Compound, Case, Method, Remark, Result
uncoated beta-Ga₂O₃(010), "ordered monolayer of the carboxylic acid C13H26O2 (R-COOH → RCOO* + H*, R = dodecyl, H* on a surface anion)", rev-vdW-DF2, "not checked against measurements; the uncoated surface has a lower, rebuilt form; a small difference, which magnifies errors", "reaction energy ΔEr per molecule inserted into the monolayer (from 1.46 to 2.91 molecules/nm², negative if downhill) -2.8 eV; reaction energy ΔEr per molecule inserted into the monolayer (from 2.91 to 4.37 molecules/nm², negative if downhill) -3.1 eV"
bare Ag(111), "ordered monolayer of the alkyne C10H18 (R-C≡CH → RCC* + ½ H2, R = octyl)", r²SCAN+rVV10 on rev-vdW-DF2 geometries, "not checked against measurements; a small difference, which magnifies errors", "reaction energy ΔEr per molecule inserted into the monolayer (from 3.97 to 4.63 molecules/nm², negative if downhill) -1.0 eV; reaction energy ΔEr per molecule inserted into the monolayer (from 4.63 to 5.56 molecules/nm², negative if downhill) -0.7 eV"
bare Co(0001), "ordered monolayer of the thiol C6H5F9S (R-SH → RS* + ½ H2, R = 1H,1H,2H,2H-perfluorohexyl)", rev-vdW-DF2, "not checked against measurements; a small difference, which magnifies errors", "reaction energy ΔEr per molecule inserted into the monolayer (from 2.72 to 3.17 molecules/nm², negative if downhill) -2.2 eV; reaction energy ΔEr per molecule inserted into the monolayer (from 3.17 to 3.81 molecules/nm², negative if downhill) -2.3 eV"